formula	space group	functional	result
L10 CuNi	-	r2SCAN	density 9.32 g cm⁻³; energy relative to the most stable decomposition products 80 meV atom⁻¹; E<sub>coh</sub> 4.19 eV/atom; DOS(E<sub>F</sub>) 0.92 per eV per atom
CuSr<sub>2</sub>O<sub>2</sub>I<sub>2</sub>	#139	r²SCAN linear response, Monte Carlo	linear-response Néel temperature T<sub>N</sub> 185 K
Mo<sub>2</sub>GaTlO<sub>8</sub>	#164	r2SCAN	density 4.85 g cm⁻³; E<sub>coh</sub> 5.22 eV/atom
Mg2PtSi	P63/mmc	r2SCAN	bulk modulus K 108 GPa